{"formula": "amorphous InGaZnO4 generated with a cooling rate of 3 K/ps", "case": "O atom (bonded to 1 In and 2 Ga; to 2 In and 2 Ga without the defect; 3.03 Å from the defect) at an O vacancy holding one H (charge +1; as H on metal; the missing O was bonded to 1 In, 1 Ga and 2 Zn; nearest metals Zn at 1.7 Å, Zn at 1.8 Å, Ga at 2.1 Å, In at 3.0 Å and Zn at 3.2 Å)", "xc": "LAK on r²SCAN geometries", "remark": "such values missed their lab check; a learned potential made the glass; includes a lasting rearrangement of the glass", "quadrupole coupling C_Q of ¹⁷O [MHz]": -5.16}